Calculated properties

Ca7Bi3O2 (Cmmm); r2SCAN+rVV10; mean Bader charge (Ca) 1.35 e; mean Bader charge (Bi) -2.10 e; mean Bader charge (O) -1.56 e